Relaxed structures from a DFT study of interstitial Ni at the As core of the Frank partial of vacancy type in GaAs (F-43m)

They can include metastable forms and reference structures, such as a clean host or a free molecule. Learned potentials proposed many of the starting structures, and made any amorphous part.

The defect in the dipole's cell (As308Ga308Ni), relaxed in r2SCAN:
617
Lattice="21.3215 -21.2769 -1.8854 20.0624 21.2769 1.9412 0 0 16.0337" pbc="T T T"
Ga 10.258 -3.708 -0.055
Ga 23.989 -14.347 0.041
As 24.019 -11.882 0.038
Ga 26.356 -11.065 0.002
As 30.861 -11.132 0.012
As 26.324 -8.597 0.025
Ga 21.722 -7.762 0.045
Ga 28.555 -7.584 0.007
As 33.075 -7.383 0.041
Ga 7.857 -6.689 0.035
As 21.716 -5.314 0.045
As 28.51 -5.177 0.025
Ga 24.019 -4.55 0.035
As 7.891 -4.228 0.024
Ga 30.551 -3.852 0.039
As 35.285 -3.7 0.05
Ga 3.346 -2.994 0.025
As 24.098 -2.113 0.032
Ga 29.531 -1.677 0.035
Ga 26.358 -1.218 0.017
As 3.483 -0.513 0.04
As 37.716 -0.34 0.043
As 19.12 -18.337 0.084
Ga 21.509 -17.579 0.085
As 21.62 -15.117 0.061
Ga 16.965 -14.104 0.069
As 17.022 -11.64 0.063
Ga 19.37 -10.953 0.057
Ga 12.44 -10.426 0.07
As 19.396 -8.502 0.054
As 12.455 -7.974 0.08
Ga 14.823 -7.413 0.051
Ga 35.283 -6.22 0.054
As 14.849 -4.981 0.053
Ga 17.194 -4.344 0.056
Ga 37.645 -2.834 0.052
As 17.243 -1.921 0.073
Ga 19.559 -1.176 0.056
Ga 12.649 -0.859 0.073
As 12.699 1.461 0.81
Ga 9.489 7.674 1.836
As 7.443 6.142 1.936
As 14.083 7.743 1.922
Ga 11.701 11.411 1.923
Ga 27.506 -14.311 2.018
As 27.519 -11.796 2.035
Ga 22.854 -11.054 2.045
Ga 29.702 -10.55 2.034
As 22.864 -8.594 2.047
As 29.764 -8.094 2.048
Ga 25.178 -7.779 2.032
As 8.961 -7.599 2.048
As 25.161 -5.323 2.037
Ga 27.41 -4.366 2.028
As 31.886 -4.224 2.047
As 4.481 -3.883 2.03
Ga 6.864 -3.256 2.048
Ga 34.059 -2.906 2.048
As 27.716 -1.935 2.031
Ga 22.991 -1.254 2.041
As 34.071 -0.286 2.036
Ga 4.793 0.284 2.016
Ga 38.956 0.462 2.046
Ga 31.875 1.003 2.024
As 22.976 1.175 2.036
Ga 25.284 1.955 2.025
Ga 18.504 2.104 2.039
As 4.99 2.787 1.996
Ga 7.416 3.547 1.994
As 32.162 3.482 2.015
Ga 34.549 4.035 2.017
As 25.29 4.36 2.015
As 18.494 4.532 2.016
Ga 27.64 4.919 2.013
Ga 20.796 5.301 2.008
As 34.667 6.518 2.006
As 27.726 7.35 1.998
As 20.837 7.737 1.988
Ga 30.108 7.848 2.001
Ga 23.154 8.467 1.991
Ga 16.334 8.617 1.972
As 30.133 10.302 1.992
As 23.184 10.907 1.977
As 16.325 11.06 1.954
Ga 25.524 11.575 1.982
Ga 18.625 11.875 1.966
As 25.554 14.017 1.971
As 18.643 14.331 1.953
Ga 20.979 15.095 1.962
As 21.04 17.553 1.953
As 22.696 -18.411 2.092
Ga 17.951 -17.486 2.087
As 25.154 -15.155 2.057
As 18.087 -15.009 2.072
Ga 20.453 -14.278 2.067
As 20.51 -11.815 2.059
As 13.563 -11.347 2.064
Ga 15.918 -10.728 2.068
As 15.937 -8.277 2.068
Ga 18.284 -7.631 2.061
Ga 11.311 -7.002 2.055
Ga 31.898 -6.73 2.05
As 18.3 -5.191 2.062
As 11.32 -4.52 2.055
Ga 20.615 -4.461 2.052
Ga 13.732 -4.177 2.074
As 20.682 -2.021 2.052
As 13.71 -1.783 2.091
Ga 16.076 -1.086 2.054
As 7.113 -0.77 2.06
As 16.225 1.316 2.052
Ga 13.897 5.348 2.116
As 11.491 4.918 2.569
As 12.678 1.559 3.312
As 10.842 7.049 3.742
Ga 12.908 8.379 3.922
As 12.909 10.797 3.937
As 15.159 14.286 3.945
As 17.507 17.611 3.945
As 19.971 20.876 3.942
Ga 26.312 -11.053 4.043
As 26.305 -8.587 4.047
As 12.459 -7.957 4.037
Ga 28.52 -7.549 4.045
As 28.493 -5.153 4.046
Ga 24.021 -4.556 4.046
Ga 30.548 -3.85 4.048
As 35.283 -3.712 4.049
Ga 3.347 -2.978 4.024
As 24.095 -2.118 4.048
As 17.233 -1.902 4.05
Ga 29.528 -1.676 4.016
Ga 19.55 -1.167 4.042
Ga 26.354 -1.221 4.041
As 3.491 -0.493 3.997
As 37.713 -0.343 4.048
Ga 1.16 0.394 3.99
As 30.534 0.513 4.033
Ga 35.364 0.529 4.032
As 26.385 1.158 4.04
Ga 21.841 2.017 4.036
Ga 15.018 2.162 3.968
As 8.538 2.584 4.036
As 35.628 3.056 4.026
Ga 3.768 3.645 3.979
As 28.733 4.117 4.036
As 21.891 4.45 4.021
Ga 31.124 4.476 4.032
As 15.143 4.551 4.038
Ga 24.203 5.188 4.032
Ga 17.416 5.363 4.032
As 31.22 6.931 4.011
Ga 33.587 7.472 4.014
As 24.267 7.615 3.996
As 17.441 7.794 3.985
Ga 26.61 8.259 3.981
Ga 19.737 8.587 3.996
As 26.644 10.69 3.98
As 19.754 11.033 3.975
Ga 29.02 11.222 3.993
Ga 15.152 11.814 3.956
Ga 22.077 11.782 3.981
As 22.114 14.235 3.969
Ga 24.465 14.928 3.979
Ga 17.476 15.144 3.955
Ga 19.874 18.4 3.952
As 19.121 -18.339 4.094
Ga 21.509 -17.582 4.097
As 21.606 -15.12 4.077
Ga 23.966 -14.348 4.067
Ga 16.967 -14.109 4.077
As 23.993 -11.882 4.06
As 17.026 -11.645 4.069
Ga 19.377 -10.956 4.068
Ga 12.448 -10.411 4.053
As 19.399 -8.504 4.064
Ga 21.725 -7.765 4.056
Ga 14.825 -7.395 4.082
As 33.077 -7.417 4.053
Ga 7.865 -6.676 4.058
Ga 35.282 -6.237 4.061
As 21.718 -5.317 4.055
As 14.845 -4.958 4.099
Ga 17.19 -4.327 4.064
As 7.904 -4.209 4.067
Ga 37.641 -2.839 4.06
Ga 12.671 -0.765 4.09
Ga 8.237 0.077 4.133
As 19.534 1.266 4.073
Ga 10.267 -3.672 4.157
Ga 10.964 3.212 4.217
As 10.339 -1.245 4.794
Ga 28.605 1.828 4.793
Ga 9.562 7.429 5.811
As 7.379 6.16 5.906
As 13.998 7.556 5.936
As 9.592 9.962 5.869
Ga 11.692 11.368 5.939
Ga 27.511 -14.312 6.046
As 27.518 -11.804 6.048
Ga 29.729 -10.616 5.998
As 29.779 -8.142 6.023
As 31.887 -4.228 6.049
As 4.469 -3.867 6.033
As 27.73 -1.925 6.043
Ga 22.963 -1.262 6.048
As 34.129 -0.318 6.044
Ga 4.664 0.329 6.019
Ga 31.933 0.882 6.034
As 22.926 1.167 6.039
Ga 25.206 1.917 6.031
As 4.956 2.812 5.989
As 32.16 3.417 6.023
Ga 7.37 3.611 6.007
Ga 34.535 4.025 6.028
As 25.326 4.343 6.02
Ga 13.89 5.105 6.044
Ga 27.662 5.056 6.018
Ga 20.797 5.293 6.033
As 34.668 6.51 6.02
As 27.714 7.45 6.006
As 20.856 7.733 5.996
Ga 30.112 7.869 6.009
Ga 16.256 8.533 5.981
Ga 23.169 8.474 6
As 30.142 10.319 6
As 23.194 10.913 5.986
As 16.292 10.997 5.963
Ga 25.538 11.564 5.992
Ga 18.599 11.848 5.974
As 25.566 14.015 5.985
As 18.631 14.311 5.962
Ga 20.971 15.089 5.969
As 21.04 17.552 5.958
As 22.7 -18.409 6.107
Ga 17.95 -17.484 6.094
As 25.157 -15.154 6.075
As 18.087 -15.008 6.085
Ga 20.453 -14.278 6.086
As 20.51 -11.815 6.076
As 13.554 -11.326 6.07
Ga 22.852 -11.053 6.074
Ga 15.917 -10.741 6.074
As 22.862 -8.592 6.064
As 15.94 -8.296 6.073
Ga 25.175 -7.779 6.06
As 8.985 -7.601 6.056
Ga 18.283 -7.63 6.068
Ga 11.367 -7.111 6.066
Ga 31.896 -6.739 6.05
As 25.159 -5.321 6.054
As 18.293 -5.191 6.067
As 11.411 -4.68 6.068
Ga 20.608 -4.463 6.058
Ga 27.404 -4.353 6.051
Ga 13.737 -4 6.081
Ga 6.833 -3.191 6.055
Ga 34.073 -2.926 6.054
As 20.648 -2.025 6.057
As 13.835 -1.54 6.107
Ga 16.187 -1.015 6.064
As 6.918 -0.658 6.072
Ga 38.963 0.458 6.053
As 16.012 1.39 6.092
Ga 18.358 2.122 6.058
As 18.492 4.545 6.055
As 12.11 3.43 6.346
As 10.376 -1.202 7.324
Ga 28.604 1.831 7.266
As 10.71 6.896 7.841
Ga 8.33 0.194 7.943
Ga 12.84 8.238 7.936
As 12.883 10.699 7.939
As 19.994 20.879 7.949
Ga 28.548 -7.583 8.042
Ga 7.872 -6.666 8.049
As 28.507 -5.177 8.041
As 7.918 -4.197 8.034
Ga 30.547 -3.848 8.049
Ga 10.277 -3.635 7.968
Ga 3.353 -2.969 8.037
As 24.093 -2.112 8.049
Ga 29.527 -1.675 8.044
Ga 26.351 -1.214 8.036
As 3.497 -0.483 8.046
Ga 1.163 0.396 8.026
As 30.532 0.515 8.032
As 26.384 1.165 8.026
As 19.541 1.265 8.034
Ga 21.845 2.017 8.043
As 8.592 2.809 8.018
As 35.629 3.054 8.031
Ga 3.775 3.647 7.995
As 28.732 4.124 8.005
As 21.903 4.45 8.036
Ga 31.125 4.477 8.011
Ga 24.212 5.188 8.011
As 31.221 6.932 8.011
Ga 33.584 7.487 8.017
As 24.271 7.616 8.008
As 17.446 7.792 7.982
Ga 26.613 8.259 8.028
Ga 19.742 8.587 7.989
As 26.647 10.69 8.007
As 19.757 11.033 7.978
Ga 29.021 11.223 8.005
Ga 15.12 11.777 7.957
Ga 22.08 11.786 7.986
As 22.115 14.24 7.975
As 15.148 14.263 7.952
Ga 24.464 14.94 7.98
Ga 17.468 15.135 7.961
As 17.506 17.607 7.952
Ga 19.878 18.402 7.959
As 19.119 -18.336 8.1
Ga 21.507 -17.577 8.104
As 21.622 -15.116 8.092
Ga 23.991 -14.345 8.095
Ga 16.967 -14.106 8.088
As 24.017 -11.881 8.079
As 17.025 -11.642 8.081
Ga 26.353 -11.068 8.087
Ga 19.373 -10.953 8.078
Ga 12.443 -10.419 8.084
As 26.321 -8.599 8.062
As 19.396 -8.501 8.073
As 12.458 -7.963 8.093
Ga 21.721 -7.761 8.068
Ga 14.822 -7.392 8.063
As 33.075 -7.419 8.052
Ga 35.278 -6.239 8.068
As 21.714 -5.312 8.063
As 14.845 -4.953 8.058
Ga 24.016 -4.55 8.056
Ga 17.19 -4.32 8.07
As 35.283 -3.714 8.064
Ga 37.64 -2.841 8.067
As 17.226 -1.895 8.088
Ga 19.545 -1.167 8.072
Ga 12.686 -0.585 8.095
As 37.713 -0.345 8.059
Ga 35.365 0.528 8.054
Ga 10.719 4.382 8.117
As 15.096 4.543 8.096
Ga 17.376 5.363 8.066
Ga 14.923 2.141 8.21
As 12.569 1.747 8.888
Ga 9.467 7.599 9.794
As 7.387 6.163 9.945
As 9.541 10.061 9.928
Ga 11.7 11.363 9.938
As 29.786 -8.12 10.046
Ga 27.409 -4.363 10.044
As 31.888 -4.219 10.049
As 4.503 -3.86 10.036
Ga 6.888 -3.203 10.032
As 27.716 -1.932 10.043
As 7.167 -0.692 10.011
Ga 4.811 0.296 10.025
Ga 31.876 1.003 10.041
As 22.973 1.178 10.048
Ga 25.283 1.956 10.042
As 4.973 2.798 10.013
As 32.163 3.482 10.031
Ga 7.374 3.588 10.003
Ga 34.55 4.034 10.033
As 25.291 4.361 10.034
Ga 27.641 4.92 10.03
Ga 20.803 5.305 10.04
As 34.669 6.517 10.022
As 27.729 7.351 10.016
As 14.082 7.69 9.953
As 20.846 7.742 10.004
Ga 30.111 7.849 10.017
Ga 23.161 8.474 10.007
Ga 16.332 8.606 9.977
As 30.138 10.303 10.008
As 23.193 10.916 9.993
As 16.316 11.046 9.966
Ga 25.534 11.588 9.998
Ga 18.621 11.872 9.977
As 25.569 14.034 9.985
As 18.644 14.328 9.968
Ga 20.982 15.101 9.977
As 21.046 17.56 9.968
As 22.693 -18.413 10.109
Ga 17.952 -17.486 10.105
As 25.193 -15.164 10.102
As 18.087 -15.01 10.093
Ga 20.453 -14.279 10.093
Ga 27.572 -14.333 10.094
As 20.509 -11.815 10.082
As 27.577 -11.815 10.092
As 13.563 -11.347 10.077
Ga 22.851 -11.053 10.079
Ga 15.916 -10.725 10.08
Ga 29.807 -10.594 10.149
As 22.864 -8.592 10.07
As 15.935 -8.273 10.075
Ga 25.179 -7.777 10.065
As 8.967 -7.597 10.057
Ga 18.282 -7.625 10.075
Ga 11.315 -6.99 10.066
Ga 31.894 -6.727 10.053
As 25.16 -5.321 10.057
As 18.296 -5.184 10.073
As 11.327 -4.505 10.065
Ga 20.612 -4.456 10.067
Ga 13.731 -4.123 10.068
Ga 34.059 -2.903 10.058
As 20.676 -2.016 10.065
As 13.691 -1.723 10.072
Ga 22.986 -1.25 10.057
Ga 16.066 -1.064 10.087
As 34.071 -0.284 10.051
Ga 38.955 0.463 10.058
As 16.231 1.333 10.086
Ga 18.505 2.105 10.063
As 18.505 4.534 10.06
Ga 13.978 5.293 10.117
As 11.565 4.771 10.505
As 12.742 1.481 11.438
As 10.863 6.892 11.641
Ga 12.891 8.351 11.938
As 12.458 -7.963 12.045
Ga 28.542 -7.558 12.046
Ga 3.345 -2.99 12.028
Ga 29.532 -1.678 12.026
As 3.483 -0.51 11.989
Ga 1.159 0.392 11.998
As 30.536 0.512 12.049
Ga 35.366 0.531 12.047
Ga 15.033 2.148 12.025
As 8.54 2.527 12.016
As 35.629 3.057 12.042
Ga 3.765 3.635 12.006
As 21.897 4.451 12.048
Ga 31.126 4.476 12.048
As 31.221 6.93 12.028
Ga 33.587 7.472 12.028
As 24.269 7.617 12.013
As 17.438 7.797 11.998
Ga 26.612 8.262 11.998
Ga 19.738 8.588 12.007
As 26.648 10.694 11.996
As 12.892 10.786 11.964
As 19.755 11.037 11.988
Ga 29.024 11.224 12.007
Ga 15.136 11.801 11.965
Ga 22.08 11.789 11.993
As 22.123 14.245 11.982
As 15.158 14.278 11.959
Ga 24.476 14.946 11.99
Ga 17.473 15.141 11.968
As 17.506 17.61 11.96
Ga 19.872 18.399 11.965
As 19.968 20.876 11.953
As 19.123 -18.337 12.113
Ga 21.513 -17.584 12.117
As 21.618 -15.122 12.098
Ga 23.985 -14.352 12.093
Ga 16.963 -14.108 12.092
As 24.008 -11.886 12.081
As 17.021 -11.643 12.084
Ga 26.339 -11.07 12.071
Ga 19.37 -10.954 12.083
Ga 12.447 -10.414 12.065
As 26.322 -8.597 12.065
As 19.395 -8.502 12.077
Ga 21.721 -7.761 12.072
Ga 14.823 -7.394 12.085
As 33.094 -7.359 12.056
Ga 7.86 -6.686 12.06
Ga 35.293 -6.208 12.07
As 21.716 -5.313 12.069
As 28.499 -5.16 12.052
As 14.845 -4.958 12.085
Ga 24.02 -4.55 12.062
Ga 17.19 -4.33 12.08
As 7.898 -4.222 12.052
Ga 30.552 -3.853 12.056
As 35.289 -3.693 12.062
Ga 37.646 -2.829 12.074
As 24.097 -2.113 12.062
As 17.233 -1.906 12.068
Ga 19.551 -1.168 12.062
Ga 26.358 -1.221 12.058
Ga 12.674 -0.823 12.136
As 37.717 -0.336 12.063
Ga 8.234 0.034 12.139
As 26.387 1.158 12.055
As 19.548 1.264 12.089
Ga 21.85 2.018 12.055
As 28.735 4.117 12.053
As 15.105 4.542 12.115
Ga 24.208 5.19 12.054
Ga 17.39 5.364 12.064
Ga 10.263 -3.701 12.171
Ga 10.996 3.048 12.185
As 10.332 -1.289 12.82
Ga 28.606 1.828 12.809
Ga 29.839 -10.62 13.906
Ga 9.926 6.297 13.873
As 9.787 9.866 13.881
Ga 11.636 11.45 13.944
As 27.596 -11.827 14.039
As 29.795 -8.137 14.031
As 4.441 -3.901 14.046
Ga 6.807 -3.269 14.046
As 6.862 -0.768 14.026
Ga 4.625 0.264 14.03
Ga 25.212 1.915 14.049
As 4.927 2.73 14.005
Ga 7.336 3.44 13.995
As 32.16 3.417 14.04
Ga 34.535 4.025 14.045
As 25.332 4.342 14.038
Ga 27.666 5.056 14.034
As 7.446 5.935 13.951
As 34.665 6.51 14.036
As 27.713 7.45 14.022
As 14.016 7.653 13.969
As 20.849 7.732 14.011
Ga 30.112 7.869 14.025
Ga 23.163 8.471 14.015
Ga 16.281 8.576 13.992
As 30.141 10.319 14.016
As 23.187 10.91 14.001
As 16.298 11.03 13.98
Ga 25.533 11.56 14.006
Ga 18.605 11.859 13.987
As 25.56 14.01 13.998
As 18.635 14.319 13.977
Ga 20.973 15.09 13.982
As 21.038 17.551 13.97
As 22.708 -18.414 14.125
Ga 17.949 -17.484 14.112
As 25.207 -15.168 14.079
As 18.083 -15.007 14.099
Ga 27.598 -14.351 14.062
Ga 20.448 -14.278 14.096
As 20.506 -11.814 14.087
As 13.551 -11.326 14.086
Ga 22.848 -11.051 14.079
Ga 15.913 -10.74 14.088
As 22.864 -8.589 14.075
As 15.936 -8.295 14.083
Ga 25.179 -7.772 14.063
As 8.974 -7.608 14.068
Ga 18.28 -7.635 14.082
Ga 11.361 -7.141 14.079
Ga 31.893 -6.724 14.058
As 25.162 -5.317 14.066
As 18.294 -5.198 14.081
As 11.41 -4.719 14.077
Ga 20.609 -4.466 14.074
Ga 27.412 -4.36 14.061
As 31.887 -4.212 14.066
Ga 13.746 -4.072 14.093
Ga 34.074 -2.919 14.07
As 20.655 -2.029 14.072
As 27.738 -1.931 14.058
As 13.851 -1.629 14.117
Ga 22.969 -1.263 14.064
Ga 16.194 -1.049 14.096
As 34.132 -0.314 14.061
Ga 38.967 0.461 14.07
Ga 31.935 0.882 14.05
As 22.932 1.165 14.057
As 16.051 1.36 14.109
Ga 18.39 2.116 14.078
As 18.476 4.541 14.078
Ga 13.838 5.236 14.082
Ga 20.787 5.293 14.052
As 11.517 4.334 14.211
As 10.313 -1.29 15.343
Ga 28.606 1.83 15.283
As 10.782 7.295 15.892
Ga 12.9 8.461 15.949
As 12.921 10.871 15.941
Ga 8.158 -0.036 15.973
Ga 1.161 0.392 16.045
As 30.534 0.514 16.049
As 26.388 1.162 16.044
As 8.434 2.43 16.025
As 35.629 3.055 16.049
Ga 3.79 3.63 16.013
As 28.734 4.123 16.022
As 21.905 4.446 16.047
Ga 31.125 4.478 16.029
Ga 24.213 5.187 16.025
As 31.219 6.932 16.028
Ga 33.582 7.487 16.033
As 24.265 7.613 16.024
As 17.429 7.79 16.002
Ga 26.608 8.256 16.043
Ga 19.73 8.577 16.007
As 26.64 10.685 16.022
As 19.745 11.025 15.995
Ga 29.013 11.218 16.019
Ga 15.157 11.85 15.983
Ga 22.068 11.772 16.002
As 22.1 14.224 15.991
As 15.169 14.317 15.969
Ga 24.447 14.914 15.996
Ga 17.485 15.161 15.979
As 17.516 17.626 15.968
Ga 19.885 18.408 15.975
As 19.999 20.883 15.964
Ga 35.366 0.529 16.073
As 19.553 1.256 16.055
Ga 21.855 2.013 16.063
As 15 4.565 16.114
Ga 17.321 5.357 16.07
Ga 15.005 2.172 16.182
Ga 10.831 2.942 16.291
Ni 11.174 5.125 16.443
